According to r2SCAN on r2SCAN+rVV10 geometries, intact adsorbed O3 on Ru(0001), with a quarter layer of O in hcp hollows (2×2) (coverage 0.99 per nm²) (remark: at best metastable, as a reacted form is lower) has a work function with the adsorbate of 5.59 eV.
At the r2SCAN on r2SCAN+rVV10 geometries level, reacted BuSH (split into C4H9S (on Co) and H (on Co)) on Co(0001) (clean surface) (coverage 1.19 × 10¹⁴ cm⁻²) (remark: other products may be lower) shows a work function with the adsorbate of 4.00 eV.
At the r2SCAN on r2SCAN+rVV10 geometries level, intact adsorbed Si2Cl6 on 0.25 ML O(fcc)/Ir(111)-(2×2) (coverage 0.98 × 10¹⁴ cm⁻²) (remark: at best metastable, as a reacted form is lower) shows a work function with the adsorbate of 5.31 eV.
At the r2SCAN on r2SCAN+rVV10 geometries level, the adsorbed product of the step H2 → H* + H* (H2 dissociates at a bond to H) on Mo(110) (clean surface) (coverage 0.89 × 10¹⁴ cm⁻²) (remark: the product may have lower forms) shows a work function with the adsorbate of 4.63 eV.